* magnesium mercury sulfide MgHgS2 (#8), (0 1 0) slab, 5.7-Å-thick slab: HISS (remark: doubtful: it includes the strain energy of another functional's geometry) surface energy per unit area 0.36 J m-2
* MgLa2 intermetallic (#123), (1 1 0) slab, 5.3-Å-thick slab: DFT (PBEsol) surface energy per unit area 0.84 J m-2
* tantalum niobium molybdenum phosphide TaNbMoP3 (#38), (0 1 0) slab, 6.5-Å-thick slab: HSE06 hybrid DFT (remark: doubtful: it includes the strain energy of another functional's geometry) surface energy per unit area 2.51 J m-2
* Rh2Pd (I4/mmm), (100) surface, 5.4 Å film: HSE06 hybrid DFT (remark: doubtful: it includes the strain energy of another functional's geometry) surface energy per unit area 2.26 J m-2
* anticotunnite cesium sulfide, (0 1 0) slab, 13.2-Å-thick slab: r2SCAN meta-GGA surface energy per unit area 0.23 J m-2
* Ba2Pt4InSn intermetallic (#164), (10-10) slab, 4.0-Å-thick slab: SevenNet-0 (machine-learned potential) surface energy per unit area 0.86 J m-2
* MgHfNi2Bi2 (I-42d), (110) surface, 6.5 Å film: optB88-vdW (remark: doubtful: it includes the strain energy of another functional's geometry) surface energy per unit area 1.27 J m-2
* Mn4AlC2As (#187), (11-20) slab, 5.8-Å-thick slab: DFT (PBEsol) surface energy per unit area 2.13 J m-2
* PtNi2Al3 intermetallic (#164), (10-10) slab, 7.2-Å-thick slab: MACE-MPA-0 (machine-learned potential) surface energy per unit area 1.53 J m-2
* InAl4P2As3 (#8), (0 1 0) slab, 6.0-Å-thick slab: DFT-LDA (remark: doubtful: it includes the strain energy of another functional's geometry) surface energy per unit area 0.97 J m-2
* Pt2Pd intermetallic (#139), (1 1 0) slab, 3.9-Å-thick slab: DFT-LDA (remark: doubtful: it includes the strain energy of another functional's geometry) surface energy per unit area 2.39 J m-2
* Cu5Sn intermetallic (#65), (1 0 0) slab, 5.7-Å-thick slab: r2SCAN meta-GGA surface energy per unit area 1.31 J m-2
* CrNi4 intermetallic (#87), (1 1 0) slab, 7.8-Å-thick slab: DFT (PBEsol) surface energy per unit area 3.02 J m-2
* titanium gold zinc carbide Ti4AuZnC2 (#187), (11-20) slab, 7.6-Å-thick slab: HSE06 hybrid DFT (remark: doubtful: it includes the strain energy of another functional's geometry) surface energy per unit area 2.22 J m-2
* CaLaNiCu intermetallic (#38), (1 1 0) slab, 4.3-Å-thick slab: r2SCAN meta-GGA surface energy per unit area 0.86 J m-2
* radium tin fluoride RaSnF6 (#148), (11-20) slab, 3.8-Å-thick slab: HSE06 hybrid DFT (remark: doubtful: it includes the strain energy of another functional's geometry) surface energy per unit area 0.22 J m-2
* YLuO3 (R-3), (0001) surface, 5.0 Å film: DFT (PBEsol) surface energy per unit area 1.44 J m-2
* TiFe2Al5 intermetallic (#139), (1 0 0) slab, 9.8-Å-thick slab: DFT-LDA (remark: doubtful: it includes the strain energy of another functional's geometry) surface energy per unit area 2.15 J m-2
* FeRhAl2 intermetallic (#123), (1 1 0) slab, 4.1-Å-thick slab: r2SCAN meta-GGA surface energy per unit area 1.77 J m-2
* Y5Cu4Al (P4/mmm), (110) surface, 9.7 Å film: DFT (PBEsol) surface energy per unit area 1.21 J m-2
* calcium silver gold arsenide Ca2AgAuAs2 (#187), (11-20) slab, 4.4-Å-thick slab: DFT (PBEsol) surface energy per unit area 0.91 J m-2
* Pd5Al2 intermetallic (#15), (0 0 1) slab, 7.1-Å-thick slab: DFT (PBEsol) surface energy per unit area 1.82 J m-2
* zirconium iridium platinum silicide Zr2IrPtSi2 (#31), (1 0 0) slab, 7.8-Å-thick slab: HSE06 hybrid DFT (remark: doubtful: it includes the strain energy of another functional's geometry) surface energy per unit area 2.61 J m-2
* MgAl2GeO6 (#15), (0 0 1) slab, 10.0-Å-thick slab: MACE-MPA-0 (machine-learned potential) surface energy per unit area 0.95 J m-2